First-principles data

bare Ru(0001) surface, reaction [C2H3O2]* + Ru(tmm)(CO)3 → [C2H3O2]Ru(tmm)(CO)2* + CO (Ru(tmm)(CO)3 = tricarbonyl(trimethylenemethane)ruthenium) at a full inhibitor layer of acetic acid (bound by AcOH → C2H3O2* + ½ H2; 7.6 per nm²), in-plane cell area 1.57 nm²
functional: r2SCAN+rVV10
remark: not checked against measurements; an unconfirmed saddle
transition-state energy referenced to the reactants at infinite separation: 1.99 eV
transition-state energy relative to the adsorbed state: 2.38 eV

Y substituting for Hf at the 180° domain wall on (100) in ferroelectric orthorhombic (Pca2_1) Hf₀.₅Zr₀.₅O₂, with the tetragonal pattern reversed and the polar layers in register, cations ordered in planes that alternate along c, charge -1, defect at (0, 0, 0) of the non-polar parent's cell, one defect per 51 Å² of wall
functional: LDA on r2SCAN+rVV10 geometries
remark: not checked against measurements; uncorrected for its images' field, which can attract the wall
energy of attraction between the defect and the domain wall (negative if they repel): 0.111 eV
abs(E_domain 1 − E_domain 2) of the defect: 0.002 eV

clean NiAl(110) slab, Ti atom (in I3Ti; bonded to 3 I, and to Ni of the surface) of reacted TiI4 (split into I3Ti (on Ni) and I (on Al and Ni)), coverage 1.08 × 10¹⁴ cm⁻²
functional: r2SCAN on r2SCAN+rVV10 geometries
remark: other products may be lower
ground-state Bader charge of Ti: 1.49 e
final-state Bader charge of Ti, including the core-hole charge: 1.10 e
extra electrons in the adsorbate's Bader volumes with the core hole relative to the ground state (overestimate of charge transfer): 1.23

CoAl(110) slab with one O atom substituted at the Al site 4.1 Å below its Al/Co-terminated surface, structural relaxation displaces oxygen from the site
functional: rev-vdW-DF2
remark: this method missed its lab check on pure metals
substitution energy of O for Al (O referenced to gas-phase H₂O minus H₂, Al to solid Al): 4.32 eV

HfCp(NMe2)3 adsorbed on bare Co(0001), molecularly adsorbed at 0.68 per nm²
functional: rev-vdW-DF2
remark: the program warned about an electronic state
min. d(N–Co), adsorbate N to surface Co: 2.12 Å

gas-phase dissociative ionization e⁻ + SeH(OtBu) → Se(OtBu) + H⁺ + 2 e⁻
functional: ωB97M-V//ωB97X-D3(BJ)
remark: not checked against measurements
thermochemical threshold at 0 K: 16.35 eV

intermediate in the aqueous cleavage of the Si-C bond of Si(CH2SiH3)2F-CH2SiH3 (a cluster model of SiC or SiCO) by acid hydrolysis with H3O⁺, 3 further explicit waters, etchant at 1 mol/L, direct path with no adduct; at this point: with the bond whole
functional: B3LYP-D4/C-PCM
Si–C(leaving group) distance: 2.008 Å

a-SiCN:H (39 at.% H, Si₃₆N₂₂C₂₈H₅₄), one CO molecule, saddle-point configuration at one amorphous cell's bottleneck, nearest atom 2 Å from the bottleneck center in the gas-free matrix, minimum penetrant–matrix distance C–H 2.14 Å
functional: r2SCAN+rVV10
remark: the glass is a bond-switching model; for the intact gas, which may also react with the glass
sum of the net Bader charges of the molecule's atoms: -0.06 e
internuclear distance of the molecule's bond: 1.142 Å
maximum host-atom displacement: 0.63 Å
energy cost of deforming the glass: 0.16 eV

a 2-atom W cluster on W(110), lowest form found, unreacted with the surface
functional: RPBE
remark: the same calculation in r2SCAN+rVV10 missed its lab check
binding energy per atom relative to isolated adatoms (positive = bound): 0.10 eV
energy to remove one atom from the cluster as an isolated adatom: 0.20 eV
energy per atom above the bulk-metal reference: 1.12 eV
E_bind per atom, free-atom reference (positive = stable): 6.53 eV

monoclinic (P21/c) HfO2 with Co on 3.12% of the cation sites and compensating vacancies on 1.56% of the O sites, stress-free, one quasi-random Hf31CoO63 cell
functional: HSE06 on r2SCAN+rVV10 geometries
remark: not checked against measurements
theoretical E_g (counting any defect levels): 4.53 eV

interstitial hydrogen impurity at the (111) twin plane of NiSi (MnP prototype), 2.63 at/nm² of solute
functional: r²SCAN
min. H-Ni interatomic distance, d_min: 1.66 Å
net atomic charge of the H solute from Bader analysis: -0.19 e
solute-induced expansion normal to the boundary (relative to the clean boundary): 0.08 Å

polar orthorhombic Hf₀.₅Zr₀.₅O₂ (space group 29) with a cation-site Ti fraction of 6.25%, (001) film with ε_xx = ε_yy = +3% in the film plane, one quasirandom Hf₁₅Zr₁₅Ti₂O₆₄ supercell, monodomain, index 1 for the long axis, index 3 for the polarization direction relative to fluorite
functional: r2SCAN+rVV10
remark: not checked against measurements
elastic modulus C44: 79 GPa
elastic modulus C55: 24 GPa
elastic modulus C66: 79 GPa

O-site vacancy in 1:5 In:Ga amorphous oxide (cation atomic ratio), 180-atom supercell, sample 3
functional: r2SCAN + transition-state theory
remark: a learned potential made the glass; not checked against measurements; corrected for the glass's own relaxation
effective activation energy of defect diffusion, charge state +2, 100 to 400 °C: 1.54 eV
log10 of the diffusion pre-exponential factor D_0 in cm²/s, charge state +2, 100 to 400 °C: -2.3

aqueous cleavage of the Zn-O bond of Zn(OH)(H2O)2-OZn(OH)(H2O)2 (a cluster model of an oxide of In, Ga, Zn or Sn, such as IGZO or ITO) by H2O2 (keeping its O-O bond), with 3 extra explicit water molecules and 1 M etchant, route where the new group first attaches to the metal
functional: PBE0-D3(BJ)/SMD//B3LYP-D4
remark: this method missed its lab check; the change with temperature is unreliable; the metal has fewer neighbors than in many solids, so may react far more easily than its film; the metal may hold too few waters; ωB97M-V's barriers on metals are below measured ones; forms with a further bridge, which can be much lower, were left out
log10 of the pseudo-first-order Eyring rate constant per bond in s⁻¹ at 80 °C and 1 mol/L etchant: 7.7

amorphous TiO2 with 4.1 OH per nm², reaction O-[C5H13O2Si]* + HfCl4 → O-HfCl3* + [C5H13O2Si]Cl* at a full inhibitor layer of trimethoxy(propyl)silane (bound by Si(nPr)(OMe)3 + H* → SiC5H13O2* + CH4O; 2.0 per nm²), 1.46 nm² cell
functional: r2SCAN+rVV10
remark: not checked against measurements; one patch of a glass that a learned potential made
adsorbed-product state energy with respect to the isolated reactants: -0.58 eV

gaseous [GaMe2(NMe2)]2
functional: PBE0-D3(BJ)
d(Ga-C), centre to ligand: 1.969 Å
d(Ga-N), centre to ligand: 2.032 Å
intrinsic atomic orbital partial charge on the central gallium: 0.85 e
net Bader charge on the Ga center: 1.46 e
interatomic distance between the two central atoms: 2.899 Å

wurtzite-type ZnO with beryllium substituted on 8.33% of the cation sites, σ = 0, Zn₄₄Be₄O₄₈ SQS (one configuration), lowest path found for P reversal of 48 f.u., no constraint on the path
functional: PBEsol
remark: not checked against measurements
ferroelectric switching energy barrier: 55.7 meV per formula unit

a 5-atom Ti cluster on bare β-Mo2N(001), lowest flat-lying form
functional: PBEsol
shortest Ti-Ti distance in the cluster: 2.73 Å
shortest bond length to surface N: 1.90 Å
Bader charge transfer from the cluster to the support (positive when the cluster loses electrons): 3.23 e
Hirshfeld net spin population N↑ − N↓ of the cluster: 0.0 μB
metal–support adhesion energy of the whole cluster, with the free cluster held in its adsorbed shape (positive if bound): 17.96 eV

gaseous CF3NO, name: trifluoronitrosomethane
functional: binary-encounter-Bethe (BEB) theory on Hartree-Fock orbitals with an ωB97M-V threshold
remark: not checked against measurements
12 eV total electron ionisation (EI) cross-section: 0.0660 Å²
15 eV total electron ionisation (EI) cross-section: 0.263 Å²
20 eV total electron ionisation (EI) cross-section: 0.676 Å²
30 eV total electron ionisation (EI) cross-section: 2.49 Å²
50 eV total electron ionisation (EI) cross-section: 4.91 Å²
70 eV total electron ionisation (EI) cross-section: 6.04 Å²

a-InGaZnO₄ (cooling rate 3 K/ps), hydroxyl's H at interstitial H (charge -1; with two electrons trapped on metals)
functional: LAK on r2SCAN geometries
remark: such values missed their lab check, which had only other elements; a learned potential made the glass; some sites may ionize in a larger cell; some sites aren't minima in HSE06; most sites include a lasting rearrangement of the glass; most sites are probably less stable than at charge +1
mean magnitude of the ²H quadrupolar coupling constant C_Q over the 4 sites whose O is bonded to 1 In and 1 Ga: 0.270 MHz
mean magnitude of the ²H quadrupolar coupling constant C_Q over the 3 sites whose O is bonded to 1 In and 1 Zn: 0.272 MHz
mean magnitude of the ²H quadrupolar coupling constant C_Q over the 3 sites whose O is bonded to 1 In and 2 Zn: 0.209 MHz

clean Cu(111) compared with amorphous SiO₂ with an OH density of 4.1 nm⁻², initial uptake of tetraisopropoxohafnium after the inhibitor butanethiol (100 Pa; a full layer wherever it stays), gas-phase precursor at a pressure of 10 Pa
functional: transition-state theory on optB88-vdW//r2SCAN+rVV10 (no better than guessing on published processes)
remark: r2SCAN+rVV10 missed its lab check on sticking probabilities; first steps on ideal surfaces, not a film's selectivity; one patch of a glass that a learned potential made; the limits are for a further step that takes 1 s or no time; the slab has a lower form; this approach missed its lab check on selectivity; uptake on Cu(111) is rough
lower estimate of log10 of the relative uptake rate, Cu(111) vs. SiO₂, at T = 150 °C: -36.9
lower estimate of log10 of the relative uptake rate, Cu(111) vs. SiO₂, at T = 250 °C: -31.4
upper limit of log10 of the uptake rate on Cu(111) over that on SiO₂ at 150 °C: -25.7
upper limit of log10 of the uptake rate on Cu(111) over that on SiO₂ at 250 °C: -22.3

Al adatom on Al/Y-terminated D019 Al3Y(10-10), unreconstructed surface, lowest-energy termination
functional: PBEsol
remark: the same calculation in r2SCAN missed its lab check on pure metals' adatoms
barrier height for migration along the [001] direction: 1.31 eV
E_a of diffusion ∥ [001], formation energy included, stoichiometric crystal at 300 °C: 1.61 eV
migration barrier perpendicular to [001]: 2.31 eV
E_a of diffusion ⊥ [001], formation energy included, stoichiometric crystal at 300 °C: 2.62 eV

HfO2 in Pca21, interstitial Fe, in the lowest form on its migration path
functional: HSE06
remark: a rival form or path lies close; not checked against measurements
relaxation volume (charge state +3, electron reservoir at the VBM): 17.1 Å^3
relaxation volume for q = +3, E_F at the CBM: 21.3 Å^3

amorphous Si₃N₄ with 4.3×10¹⁴ cm⁻² NH₂ and 4.3×10¹⁴ cm⁻² NH, reaction N-H* + MoO2Cl2 → N-MoO2Cl* + HCl at a full inhibitor layer of butanoic acid (bound by nPrCOOH + NH2* → C4H7O2* + NH3; 4.3 per nm²), less one molecule per cell,, A = 1.16 nm², P = 10 Pa
functional: transition-state theory on rev-vdW-DF2//r2SCAN+rVV10
remark: not checked against measurements; its edge-sharing tetrahedra may be unusually reactive; one patch of a glass that a learned potential made; the slab has a lower form; with estimated vibrations
common logarithm of the net per-site reaction rate in s⁻¹ at 250 °C, competition from other reactions ignored: -7.1
common logarithm of the net per-site reaction rate in s⁻¹ at 400 °C, competition from other reactions ignored: -5.7
common logarithm of the net per-site reaction rate in s⁻¹ at 550 °C, competition from other reactions ignored: -4.7